Computed values

[DFT (PBEsol)] cubic zinc-blende GaN with 33.3% of the cations substituted by Y, fully relaxed Ga32Y16N48 supercell, one special quasi-random structure (remark: not checked against measurements): lattice constant a = 4.736 Å
[optB88-vdW//rev-vdW-DF2] CaF2-type CoSi2: energy of formation = -0.36 eV/atom; vs expt.: formation enthalpy = -24.6 kcal/mol (298 K)